| compound | theory | remark | shortest distance to an Al atom at the bottom of the step [Å] | unsigned Hirshfeld atomic spin moment at the foot of the step [Bohr magnetons] |
|---|---|---|---|---|
| one adsorbed hafnium atom at a step with a triangular microfacet (B type) on the (111) surface of aluminum | r²SCAN+rVV10 | the adatom is metastable, as it's lower once it enters or rearranges the surface | 2.69 | 0.00 |